Calculated properties

At the r2SCAN meta-GGA level, an H atom (neighbours In at 2.08 Å (which has 4 O), In at 2.13 Å (5 O), In at 2.15 Å (5 O); nearest O at 2.58 and 2.73 Å) at an O vacancy holding one H (charge 0; as H on metal; the missing O was bonded to 3 In; nearest metals In at 2.0 Å, In at 2.0 Å, In at 2.3 Å, Zn at 2.8 Å and Zn at 3.0 Å) in amorphous In-Ga-Zn oxide (In:Ga:Zn = 4:2:3) (remark: a learned potential made the glass; it may ionize in a larger cell; this form is never the stable one in HSE06) shows a site-projected s spin magnetisation (PAW sphere) of 0.037 electrons.

According to LAK on r2SCAN geometries, an O atom (neighbours Ga at 1.87 Å (which has 5 O), Ga at 1.90 Å (4 O), Ga at 1.90 Å (3 O); 2.95 Å from the defect) at an O vacancy with one H 2.3 Å away (charge 0; as H on metal; the missing O was bonded to 1 In and 2 Ga; the metals nearest to the vacant site are Ga at 1.7 Å, Ga at 2.0 Å, In at 2.2 Å, Zn at 3.1 Å and Ga at 3.2 Å) in amorphous In-Ga-Zn oxide (In:Ga:Zn = 1:4:1) (remark: a learned potential made the glass; this form is never the stable one in HSE06) has a site-projected s spin magnetisation (PAW sphere) of 0.007 electrons and a p component of the local spin magnetization in the PAW sphere of 0.046 electrons.

According to LAK on r2SCAN geometries, an O atom (neighbours Ga at 1.86 Å (which has 4 O), Zn at 2.06 Å (3 O), Zn at 2.09 Å (4 O), In at 2.20 Å (4 O); 6.91 Å from the defect) at an O vacancy (charge +1; the missing O was bonded to 1 In, 1 Ga and 2 Zn; nearest metals Ga at 2.0 Å, In at 2.1 Å, Zn at 2.7 Å, Zn at 2.8 Å and In at 3.3 Å) in low-density non-crystalline InGaZnO4 (mass density 4.75 g/cm³) (remark: a learned potential made the glass; this form is never the stable one in HSE06) has a site-projected s spin magnetisation (PAW sphere) of 0.008 electrons and a p component of the local spin magnetization in the PAW sphere of 0.052 electrons.

At the r2SCAN meta-GGA level, a Zn atom (neighbours O at 1.91, 2.00 and 2.12 Å; H at 1.73 Å; nearest metal Ga at 3.24 Å; 1.73 Å from the defect) at an O vacancy holding one H (charge 0; as H on metal; the missing O was bonded to 2 Ga and 1 Zn; nearest metals Ga at 1.6 Å, Ga at 1.9 Å, Zn at 2.3 Å, Ga at 3.0 Å and Ga at 3.3 Å) in amorphous Ga-Zn oxide (Ga:Zn = 5:1) (remark: a learned potential made the glass; this form is never the stable one in HSE06) shows a site-projected s spin magnetisation (PAW sphere) of 0.026 electrons, a p component of the local spin magnetization in the PAW sphere of 0.030 electrons and a net spin of d character in the atom's projector augmented-wave sphere of 0.014 electrons.

At the LAK on r2SCAN geometries level, an In atom (neighbours O at 2.07, 2.15, 2.23 and 2.27 Å; nearest metal Ga at 3.15 Å; 5.0 Å from the defect) at an O vacancy holding one H (charge 0; as H on metal; the missing O was bonded to 3 Ga; nearest metals Ga at 1.6 Å, Ga at 2.2 Å, Ga at 2.6 Å, Ga at 2.8 Å and Ga at 3.1 Å) in a-InGaO (In:Ga = 1:2) (remark: a learned potential made the glass; this form is never the stable one in HSE06) shows a site-projected s spin magnetisation (PAW sphere) of 0.062 electrons, a p component of the local spin magnetization in the PAW sphere of 0.044 electrons and a net spin of d character in the atom's projector augmented-wave sphere of 0.007 electrons.

At the HSE06 on r2SCAN geometries level, a Ga atom (neighbours O at 1.85, 1.85 and 1.90 Å; nearest metal Ga at 3.03 Å; 2.02 Å from the defect) with the most spin in its sphere at an O vacancy holding one H (charge 0; as H on metal; the missing O was bonded to 2 In, 1 Ga and 1 Zn; nearest metals Zn at 1.9 Å, Ga at 2.0 Å, In at 2.5 Å, In at 3.0 Å and In at 3.6 Å) in amorphous In-Ga-Zn oxide (In:Ga:Zn = 3:2:1) (remark: a learned potential made the glass; it may ionize in a larger cell; this form is never the stable one in HSE06) shows a site-projected s spin magnetisation (PAW sphere) of 0.137 electrons, a p component of the local spin magnetization in the PAW sphere of 0.107 electrons and a net spin of d character in the atom's projector augmented-wave sphere of 0.009 electrons.

At the r2SCAN meta-GGA level, an In atom (neighbours O at 2.05, 2.09, 2.11, 2.15 and 2.24 Å; nearest metal Ga at 2.95 Å; 2.57 Å from the defect) at an O vacancy with one H 3.0 Å away (charge 0; as H on metal; the missing O was bonded to 2 In, 1 Ga and 1 Zn; the metals nearest to the vacant site are In at 1.9 Å, In at 2.0 Å, In at 2.6 Å, In at 2.9 Å and In at 3.4 Å) in amorphous In-Ga-Zn oxide (In:Ga:Zn = 2:3:1) (remark: a learned potential made the glass; the structure isn't a minimum in HSE06; this form is never the stable one in HSE06) shows a site-projected s spin magnetisation (PAW sphere) of 0.001 electrons, a p component of the local spin magnetization in the PAW sphere of -0.001 electrons and a net spin of d character in the atom's projector augmented-wave sphere of 0.001 electrons.

According to LAK on r2SCAN geometries, a Zn atom (neighbours O at 2.00, 2.00, 2.03 and 2.08 Å; nearest metal Zn at 2.91 Å; 3.36 Å from the defect) at an O vacancy holding one H (charge 0; as H on metal; the missing O was bonded to 2 Ga and 1 Zn; nearest metals Ga at 1.7 Å, Zn at 2.0 Å, Ga at 2.9 Å, Zn at 3.0 Å and Zn at 3.3 Å) in a-GaZnO (Ga:Zn = 1:5) (remark: a learned potential made the glass; it may ionize in a larger cell; this form is never the stable one in HSE06) has a site-projected s spin magnetisation (PAW sphere) of 0.008 electrons, a p component of the local spin magnetization in the PAW sphere of 0.007 electrons and a net spin of d character in the atom's projector augmented-wave sphere of 0.012 electrons.

According to r2SCAN meta-GGA, an O atom (neighbours Zn at 1.90 Å (which has 3 O), Zn at 1.99 Å (4 O), Zn at 2.03 Å (5 O), In at 2.40 Å (5 O); 2.14 Å from the defect) at an O vacancy with one H 3.8 Å away (charge 0; as H on metal; the missing O was bonded to 2 In and 1 Zn; the metals nearest to the vacant site are Zn at 1.6 Å, Ga at 1.8 Å, Zn at 2.2 Å, Zn at 3.1 Å and In at 3.1 Å) in In-Ga-Zn oxide (amorphous, 2:1:2 metal atomic ratio) (remark: a learned potential made the glass; this form is never the stable one in HSE06) has a site-projected s spin magnetisation (PAW sphere) of 0.004 electrons and a p component of the local spin magnetization in the PAW sphere of 0.059 electrons.

At the r2SCAN meta-GGA level, an In atom (neighbours O at 2.07, 2.08, 2.15 and 2.18 Å; nearest metal In at 3.16 Å; 1.89 Å from the defect) with the most spin in its sphere at an O vacancy with one H 4.0 Å away (charge 0; as H on metal; the missing O was bonded to 3 In and 1 Ga; the metals nearest to the vacant site are In at 1.8 Å, In at 1.9 Å, In at 2.5 Å, In at 3.3 Å and In at 3.4 Å) in In-Ga-Zn oxide (amorphous, 4:1:1 metal atomic ratio) (remark: a learned potential made the glass; it may ionize in a larger cell; this form is never the stable one in HSE06) shows a site-projected s spin magnetisation (PAW sphere) of 0.057 electrons, a p component of the local spin magnetization in the PAW sphere of 0.048 electrons and a net spin of d character in the atom's projector augmented-wave sphere of 0.011 electrons.

According to r2SCAN meta-GGA, an In atom (neighbours O at 2.10, 2.13, 2.14, 2.14 and 2.15 Å; nearest metal Zn at 3.07 Å; 4.04 Å from the defect) at an O vacancy with one H 2.6 Å away (charge 0; as H on metal; the missing O was bonded to 3 In and 1 Zn; the metals nearest to the vacant site are In at 1.8 Å, Zn at 1.9 Å, In at 2.2 Å, In at 2.7 Å and In at 3.4 Å) in amorphous In-Zn oxide (In:Zn = 2:1) (remark: a learned potential made the glass; the structure isn't a minimum in HSE06; it may ionize in a larger cell; this form is never the stable one in HSE06) has a site-projected s spin magnetisation (PAW sphere) of 0.003 electrons, a p component of the local spin magnetization in the PAW sphere of 0.000 electrons and a net spin of d character in the atom's projector augmented-wave sphere of 0.001 electrons.

According to HSE06 on r2SCAN geometries, an O atom (neighbours Ga at 1.78 Å (which has 3 O), In at 2.05 Å (5 O), In at 2.14 Å (6 O); 3.09 Å from the defect) at an O vacancy (charge +1; the missing O was bonded to 3 Ga; nearest metals Ga at 1.9 Å, Ga at 2.0 Å, Ga at 2.4 Å, Ga at 2.9 Å and In at 3.7 Å) in a-InGaO (In:Ga = 1:5) (remark: a learned potential made the glass; this form is never the stable one in HSE06) has a site-projected s spin magnetisation (PAW sphere) of 0.003 electrons and a p component of the local spin magnetization in the PAW sphere of 0.039 electrons.

According to LAK on r2SCAN geometries, an O atom (neighbours Ga at 1.89 Å (which has 4 O), Ga at 1.89 Å (3 O), Zn at 1.97 Å (4 O); 3.04 Å from the defect) at an O vacancy (charge +1; the missing O was bonded to 2 Ga and 1 Zn; nearest metals Ga at 1.8 Å, Zn at 1.9 Å, Ga at 2.2 Å, Ga at 2.7 Å and Zn at 3.3 Å) in amorphous Ga-Zn oxide (Ga:Zn = 2:1) (remark: a learned potential made the glass; this form is never the stable one in HSE06) has a site-projected s spin magnetisation (PAW sphere) of 0.005 electrons and a p component of the local spin magnetization in the PAW sphere of 0.053 electrons.

At the LAK on r2SCAN geometries level, an In atom (neighbours O at 2.06, 2.09, 2.11, 2.17 and 2.19 Å; nearest metal Ga at 3.17 Å; 4.07 Å from the defect) at an O vacancy with one H 4.0 Å away (charge 0; as H on metal; the missing O was bonded to 2 In and 2 Zn; the metals nearest to the vacant site are Ga at 1.8 Å, In at 2.0 Å, Zn at 2.1 Å, Zn at 2.8 Å and Zn at 3.3 Å) in amorphous In-Ga-Zn oxide (In:Ga:Zn = 1:1:2) (remark: a learned potential made the glass; this form is never the stable one in HSE06) shows a site-projected s spin magnetisation (PAW sphere) of 0.002 electrons, a p component of the local spin magnetization in the PAW sphere of 0.001 electrons and a net spin of d character in the atom's projector augmented-wave sphere of 0.000 electrons.

According to r2SCAN meta-GGA, an O atom (neighbours Ga at 1.85 Å (which has 3 O), In at 2.23 Å (5 O), In at 2.27 Å (6 O); 3.12 Å from the defect) at an O vacancy with one H 2.6 Å away (charge 0; as H on metal; the missing O was bonded to 2 In and 1 Ga; the metals nearest to the vacant site are Ga at 1.9 Å, In at 2.3 Å, In at 2.3 Å, Ga at 3.0 Å and In at 3.4 Å) in a-InGaO (In:Ga = 3:1) (remark: a learned potential made the glass; this form is never the stable one in HSE06) has a site-projected s spin magnetisation (PAW sphere) of 0.005 electrons and a p component of the local spin magnetization in the PAW sphere of 0.072 electrons.

At the LAK on r2SCAN geometries level, a Ga atom (neighbours O at 1.84, 1.90 and 1.96 Å; nearest metal Zn at 3.18 Å; 1.79 Å from the defect) with the most spin in its sphere at an O vacancy holding one H (charge 0; as H on metal; the missing O was bonded to 1 In, 1 Ga and 1 Zn; nearest metals Ga at 1.8 Å, Zn at 2.2 Å, In at 2.5 Å, Zn at 3.2 Å and Ga at 3.2 Å) in In-Ga-Zn oxide (amorphous, 1:2:1 metal atomic ratio) (remark: a learned potential made the glass; this form is never the stable one in HSE06) shows a site-projected s spin magnetisation (PAW sphere) of 0.148 electrons, a p component of the local spin magnetization in the PAW sphere of 0.093 electrons and a net spin of d character in the atom's projector augmented-wave sphere of 0.002 electrons.

According to LAK on r2SCAN geometries, an O atom (neighbours In at 2.05 Å (which has 3 O), In at 2.10 Å (6 O), In at 2.19 Å (6 O); 3.58 Å from the defect) at an O vacancy with one H 2.7 Å away (charge 0; as H on metal; the missing O was bonded to 2 In and 2 Zn; the metals nearest to the vacant site are In at 2.0 Å, Zn at 2.0 Å, In at 2.2 Å, Zn at 2.7 Å and Ga at 3.6 Å) in In-Ga-Zn oxide (amorphous, 5:1:6 metal atomic ratio) (remark: a learned potential made the glass; this form is never the stable one in HSE06) has a site-projected s spin magnetisation (PAW sphere) of 0.004 electrons and a p component of the local spin magnetization in the PAW sphere of 0.069 electrons.

According to HSE06 on r2SCAN geometries, a Ga atom (neighbours O at 1.81, 1.85 and 1.88 Å; H at 1.56 Å; nearest metal Ga at 3.08 Å; 1.56 Å from the defect) at an O vacancy holding one H (charge 0; as H on metal; the missing O was bonded to 3 Ga; nearest metals Ga at 1.9 Å, Ga at 2.1 Å, Ga at 2.3 Å, Ga at 3.1 Å and Ga at 3.1 Å) in amorphous Ga2O3 (remark: a learned potential made the glass; this form is never the stable one in HSE06) has a site-projected s spin magnetisation (PAW sphere) of 0.020 electrons, a p component of the local spin magnetization in the PAW sphere of 0.018 electrons and a net spin of d character in the atom's projector augmented-wave sphere of 0.001 electrons.